r²SCAN predicts that a pair made of a phosphorus substitutional on nitrogen and a phosphorus substitutional on nitrogen in wurtzite gallium mononitride in P6₃mc (charge 0, Cs symmetry, local vibrational mode: the highest of 4, mainly a stretch of Ga-P, in a phonon gap) has a fraction of the mode's kinetic energy localized on the defect's P atom of 0.56, a kinetic energy fraction of the mode localized on a P atom near the defect of 0.20, a mode KE fraction on one Ga at 2.19 Å from defect P (higher of 2 values) of 0.12, a fraction of the mode's kinetic energy on a Ga atom 2.19 Å from the defect's P atom (smaller fraction of 2 such atoms) of 0.03, a kinetic energy fraction of the mode localized on a Ga atom near the defect of 0.03 and a fraction of the mode's kinetic energy on a Ga atom 2.20 Å from the defect's P atom of 0.02.